At the PET-OMAD-S (machine-learned potential) level, TaTi2AlB8 (P6/mmm) shows a formation energy of -0.76 eV per atom. According to LDA, Ni5SnSb (P4/mmm) has a formation energy of -0.18 eV per atom. According to vdW-DF, Hf2ZrSnSe8 (C2/m) (remark: doubtful: it includes the strain energy of another functional's geometry) has a formation energy of -1.08 eV per atom. At the HSE06 level, Ti3Pt2PdIn2Al (Amm2) shows a formation energy of -0.77 eV per atom. According to rVV10, ordered Al0.25In0.75S2 (Cm) has a formation energy of -0.61 eV per atom. According to LDA, HfTi2N (Cmmm) has a formation energy of -1.37 eV per atom. At the rev-vdW-DF2 level, YRuZn2 (I4/mmm) shows a formation energy of -0.28 eV per atom. At the PBEsol+D3(BJ) level, In3P2Bi (I-4m2) (remark: doubtful: it includes the strain energy of another functional's geometry) shows a formation energy of 0.01 eV per atom. At the WC level, BaTiN2 (P4/nmm) shows a formation energy of -1.38 eV per atom. At the AM05 level, ordered Cd0.2Hg0.2Zn0.6Se (Imm2) (remark: doubtful: it includes the strain energy of another functional's geometry) shows a formation energy of -0.55 eV per atom. According to rev-vdW-DF2, Sn2PtS6 (P-3m1) has a formation energy of -0.49 eV per atom. At the PBEsol level, CaZnOS (P63mc) shows a formation energy of -1.92 eV per atom. At the SevenNet-l3i5 (machine-learned potential) level, YLu3Zn2In2 (I4mm) (remark: doubtful: it relaxed to a cell whose proportions differ from the given one's by over 8%) shows a formation energy of -0.40 eV per atom. According to r2SCAN, ordered ZrSi0.25Ge0.75Te0.5Se0.5 (Fmm2) has a formation energy of -1.03 eV per atom. According to PBEsol, NiSn2 (Fm-3m) has a formation energy of -0.23 eV per atom. At the N12 level, KIn2TaSe4 (I-42m) shows a formation energy of -0.60 eV per atom. According to HSE06, InAlPSb (P21/m) has a formation energy of -0.13 eV per atom. At the PBEsol level, ordered Sn2ZnSe0.5Te2.5 (P3m1) shows a formation energy of -0.25 eV per atom. According to r2SCAN, SrCuF4 (I4/mcm) has a formation energy of -3.06 eV per atom. According to PET-MAD-S 1.6 (machine-learned potential), K5H4F (C2/m) has a formation energy of -0.82 eV per atom. At the r2SCAN+D3(BJ) level, Y2SnN (R-3m) shows a formation energy of -1.37 eV per atom. At the LDA level, Ca2Ta2O7 (C2/m) shows a formation energy of -3.44 eV per atom. At the SCAN level, InScMo2O8 (P-3m1) shows a formation energy of -2.40 eV per atom. At the HSE06 level, BeZnSe2 (Pmc21) shows a formation energy of -0.88 eV per atom.